First-principles data

the reaction CCHOH* → CCHO* + H* on Ru(0001) by harmonic transition-state theory on rev-vdW-DF2 (remark: this method missed its lab check on barriers) => 200 °C forward rate constant, log10(k/s⁻¹) 7.5, 300 °C forward rate constant, log10(k/s⁻¹) 8.6, 400 °C forward rate constant, log10(k/s⁻¹) 9.3, log10 of the backward rate constant in site⁻¹ s⁻¹ at 300 °C and unit coverages 6.3
Si2H6* → SiH3SiH2* + H* on Si-precovered Ni/Si-terminated NiSi(111) (2.6 Si/nm²), cell cross-section 1.16 nm^2 by harmonic transition-state theory on optB88-vdW//rev-vdW-DF2 (remark: the same calculation in rev-vdW-DF2 missed its lab check on clean surfaces' barriers) => 200 °C forward rate constant, log10(k/s⁻¹) 8.3, 300 °C forward rate constant, log10(k/s⁻¹) 8.9, 400 °C forward rate constant, log10(k/s⁻¹) 9.2, log10 of the backward rate constant in site⁻¹ s⁻¹ at 300 °C and unit coverages 3.2, log10 γ at 300 °C, γ = reaction probability per gas-surface collision -2.3
the reaction NH* → H* + N* on Al-terminated RuAl(100) by harmonic transition-state theory on r2SCAN+rVV10//rev-vdW-DF2 (remark: the same calculation in rev-vdW-DF2 missed its lab check on barriers) => 200 °C forward rate constant, log10(k/s⁻¹) -1.9, 300 °C forward rate constant, log10(k/s⁻¹) 0.7, 400 °C forward rate constant, log10(k/s⁻¹) 2.6, log10 of the backward rate constant in site⁻¹ s⁻¹ at 300 °C and unit coverages 4.0
formation of Mo(NH3)(CO)2* and CO* from Mo(NH3)(CO)3* on the Mo/N-terminated (001) facet of β-phase Mo2N by harmonic transition-state theory on rev-vdW-DF2 (remark: this method missed its lab check on barriers; only an estimate, as no saddle converged) => 200 °C forward rate constant, log10(k/s⁻¹) 10.4, 300 °C forward rate constant, log10(k/s⁻¹) 10.9, 400 °C forward rate constant, log10(k/s⁻¹) 11.2
the reaction CH2CH(C)O* → CHCH(C)O* + H* on Rh(211) by harmonic transition-state theory on RPBE//rev-vdW-DF2 => 200 °C forward rate constant, log10(k/s⁻¹) 3.2, 300 °C forward rate constant, log10(k/s⁻¹) 5.0, 400 °C forward rate constant, log10(k/s⁻¹) 6.2, log10 of the backward rate constant in site⁻¹ s⁻¹ at 300 °C and unit coverages 6.8
the reaction Mo(cyclo[CCHCHCHCH])(CO)2(NO)* → Mo(CO)2(NO)* + cyclo[CCHCHCHCH]* on Mo(110) by harmonic transition-state theory on r2SCAN+rVV10//rev-vdW-DF2 (remark: the same calculation in rev-vdW-DF2 missed its lab check on barriers; a ligand is bound by another atom than usual; the barrier may be far too high, as the path may not begin at the reactant's lowest pose; DFT didn't follow the whole path) => 200 °C forward rate constant, log10(k/s⁻¹) -17.3, 300 °C forward rate constant, log10(k/s⁻¹) -11.6, 400 °C forward rate constant, log10(k/s⁻¹) -7.6
CH2NH2* → CH2NH* + H* on Ru/Si-terminated RuSi(110) with the CsCl structure by harmonic transition-state theory on r2SCAN+rVV10//rev-vdW-DF2 (remark: the same calculation in rev-vdW-DF2 missed its lab check on barriers) => 200 °C forward rate constant, log10(k/s⁻¹) 0.1, 300 °C forward rate constant, log10(k/s⁻¹) 2.3, 400 °C forward rate constant, log10(k/s⁻¹) 3.9, log10 of the backward rate constant in site⁻¹ s⁻¹ at 300 °C and unit coverages 3.5
HCOO(ads) → CO2(ads) + H(ads) on the Co(0001) surface by harmonic transition-state theory on rev-vdW-DF2 (remark: this method missed its lab check on barriers) => 200 °C forward rate constant, log10(k/s⁻¹) 5.3, 300 °C forward rate constant, log10(k/s⁻¹) 6.6, 400 °C forward rate constant, log10(k/s⁻¹) 7.6, log10 of the backward rate constant in site⁻¹ s⁻¹ at 300 °C and unit coverages 5.9
bond cleavage in adsorbed SiHN(C(CH3)(NCH(CH3)2))(CH(CH3)2) yielding the adsorbates iPr-amd and SiH on silicon-terminated CoSi2(111), iPr-amd: N,N'-diisopropylacetamidinate by harmonic transition-state theory on rev-vdW-DF2 (remark: this method missed its lab check on barriers) => 200 °C forward rate constant, log10(k/s⁻¹) 2.2, 300 °C forward rate constant, log10(k/s⁻¹) 4.1, 400 °C forward rate constant, log10(k/s⁻¹) 5.5, log10 of the backward rate constant in site⁻¹ s⁻¹ at 300 °C and unit coverages 3.9
CH2CH2CH2C(ads) → CHCH2CH2C(ads) + H(ads) on the Ir(111) surface by harmonic transition-state theory on rev-vdW-DF2 (remark: this method missed its lab check on barriers) => 200 °C forward rate constant, log10(k/s⁻¹) 8.9, 300 °C forward rate constant, log10(k/s⁻¹) 9.6, 400 °C forward rate constant, log10(k/s⁻¹) 10.1, log10 of the backward rate constant in site⁻¹ s⁻¹ at 300 °C and unit coverages 8.8
SiF2I2(ads) → SiFI2(ads) + F(ads) on Ni-terminated δ-Ni2Si(100) (axes b < a < c) by harmonic transition-state theory on optB88-vdW//rev-vdW-DF2 (remark: the same calculation in rev-vdW-DF2 missed its lab check on barriers; the path may rise further; only an estimate, as no saddle converged; further bonds break past the saddle) => 200 °C forward rate constant, log10(k/s⁻¹) 9.6, 300 °C forward rate constant, log10(k/s⁻¹) 10.0, 400 °C forward rate constant, log10(k/s⁻¹) 10.3, log10 of the backward rate constant in site⁻¹ s⁻¹ at 300 °C and unit coverages 4.2, log10 γ at 300 °C, γ = reaction probability per gas-surface collision 0.0
reaction AlH(CH3)2* → AlH(CH3)* + CH3* on Al-terminated θ-CuAl2(001) precovered with 15.7 Al per nm², cell cross-section 1.46 nm^2 by harmonic transition-state theory on rev-vdW-DF2 (remark: this method missed its lab check on clean surfaces' barriers) => 200 °C forward rate constant, log10(k/s⁻¹) 8.2, 300 °C forward rate constant, log10(k/s⁻¹) 8.9, 400 °C forward rate constant, log10(k/s⁻¹) 9.4, log10 of the backward rate constant in site⁻¹ s⁻¹ at 300 °C and unit coverages 7.2, log10 γ at 300 °C, γ = reaction probability per gas-surface collision 0.0
surface reaction SiHI* → SiI* + H* on the Si-terminated MnP-type RhSi(011) surface (axes b < a < c) by harmonic transition-state theory on r2SCAN+rVV10//rev-vdW-DF2 (remark: the same calculation in rev-vdW-DF2 missed its lab check on barriers) => 200 °C forward rate constant, log10(k/s⁻¹) 8.9, 300 °C forward rate constant, log10(k/s⁻¹) 9.5, 400 °C forward rate constant, log10(k/s⁻¹) 10.0, log10 of the backward rate constant in site⁻¹ s⁻¹ at 300 °C and unit coverages 10.8
formation of 2 SiH3* from adsorbed Si2H6 on the Si-terminated (011) facet of IrSi (axis lengths c > a > b) by harmonic transition-state theory on r2SCAN+rVV10//rev-vdW-DF2 (remark: the same calculation in rev-vdW-DF2 missed its lab check on barriers; it probably has a faster way to split; only an estimate, as no saddle converged; further bonds break past the saddle) => 200 °C forward rate constant, log10(k/s⁻¹) 6.9, 300 °C forward rate constant, log10(k/s⁻¹) 7.7, 400 °C forward rate constant, log10(k/s⁻¹) 8.3, log10 of the backward rate constant in site⁻¹ s⁻¹ at 300 °C and unit coverages -16.1, log10 γ at 300 °C, γ = reaction probability per gas-surface collision -3.3
bond-breaking step that turns adsorbed Al(CH3)F2 into adsorbed Al(CH3)F plus fluorine adatom on Al/Ir-terminated IrAl(110) by harmonic transition-state theory on optB88-vdW//rev-vdW-DF2 (remark: the same calculation in rev-vdW-DF2 missed its lab check on barriers) => 200 °C forward rate constant, log10(k/s⁻¹) 6.0, 300 °C forward rate constant, log10(k/s⁻¹) 7.3, 400 °C forward rate constant, log10(k/s⁻¹) 8.2, log10 of the backward rate constant in site⁻¹ s⁻¹ at 300 °C and unit coverages 12.4, log10 γ at 300 °C, γ = reaction probability per gas-surface collision 0.0
the reaction BO* → B* + O* on Si-terminated tetragonal MoSi2(112) by harmonic transition-state theory on rev-vdW-DF2 (remark: this method missed its lab check on barriers; a lower path, on which other bonds change too, may exist) => 200 °C forward rate constant, log10(k/s⁻¹) -4.5, 300 °C forward rate constant, log10(k/s⁻¹) -1.5, 400 °C forward rate constant, log10(k/s⁻¹) 0.7